Simulation summary

Formula  Space group  Theory  Remark  Highest Γ-point phonon frequency [cm^-1]
BeAg2TiS4  I-42m  LDA  without LO-TO splitting  490